DFT results

With r2SCAN, we obtain for TeSe₂ [P1] (remark: doubtful: it includes the strain energy of another functional's geometry) an alloy formation energy referenced to the P3121 phases of tellurium and selenium of -8.972 meV atom⁻¹.